With DFT (r2SCAN), we obtain for orthorhombic TlBaVO₄ (space group Pnma) an electron effective mass m* of 3.10 m₀.
With DFT (r2SCAN), we obtain for orthorhombic Ti₄BN₂ (space group Cmcm) a R at λ = 450 nm of 47 %, a R at λ = 550 nm of 46 %, a R at λ = 633 nm of 50 % and a R at λ = 650 nm of 51 %.
Calculations on orthorhombic DyRhZn (space group Pnma) with DFT (r2SCAN) yield an EFG tensor eigenvalue V_zz for Rh of -7.98 ×10²¹ V/m², a quadrupole asymmetry parameter for rhodium of 0.76, an EFG tensor eigenvalue V_zz for Zn of -2.41 ×10²¹ V/m², a quadrupole asymmetry parameter for zinc of 0.32, a modulus of the zinc nuclear quadrupole coupling e²Qq/h of 7.12 MHz and a highest Zn NQR frequency of 2.10 MHz.
Calculations on tetragonal AgCd₂InSe₄ (space group I4̄2m) with r2SCAN+rVV10 yield a modulus of elasticity in shear of 13.4 GPa, a Young's modulus E of 37.2 GPa, a Poisson's coefficient ν of 0.39, a crystal density of 5.66 g/cm3, an inverse volume compressibility of 54.0 GPa and a universal anisotropy factor A_U of 1.2.